Simulation summary

a Si vacancy near the interface of pseudomorphic Si0.5Ge0.5 on Si(001) (4.8 Å into the Si from interface 1, at a site bonded to 4 Si) was studied in HSE06 (remark: one site in one model; one charge is only metastable; a nearby site is lower; a lower state of another sort isn't counted; this method missed its lab check), where its vertical CTL from q = +2 to q = +1 with respect to the Si0.5Ge0.5 VBM equals -0.30 eV, its reorganisation energy released in charge state +1 after vertical charge transition from +2 equals 0.08 eV and its 1D configuration coordinate offset ΔQ, charge states +2/+1 equals 2.3 amu^½ Å.